First-principles data

| Compound | Symmetry | Case | Theory | Remark | Valence band maximum below the vacuum level [eV] |
|---|---|---|---|---|---|
| PNF2 | Cmc2_1 | (010) surface plane, terminated by 2 F, with P beneath, from the bulk band edges | HSE | - | 8.73 |
| AlFeF5 | Immm | (010) surface plane, F-terminated, with FeAlF3 beneath, from the bulk band edges | HSE | - | 6.99 |
| Cd2Si2AsP3 | C2 | (11-1) surface plane, P-terminated, with Cd beneath, from the bulk band edges | HSE | - | 5.62 |
| Sr2AgAs2O8 | C2/m | (310) surface plane, terminated by 2 O, with O beneath, from the bulk band edges | r²SCAN | - | 6.58 |
| cotunnite-type BaF2 | - | (011) surface plane, F-terminated, with F and Ba beneath, from the bulk band edges | HSE | - | 8.93 |
| DyCo(CN)6 | P63/mmc | (10-10) surface, ending in 2 N over Dy, from the bulk band edges | HSE | 4f levels left out | 8.83 |
| orthorhombic perovskite CaCsI3 | - | (010) surface plane, I-terminated, with Ca beneath, from the bulk band edges | r2SCAN+rVV10 | - | 6.44 |
| BiLa3O3 | C2/m | (10-2) surface plane, terminated by 2 O, with O beneath, from the bulk band edges | r²SCAN | - | 2.98 |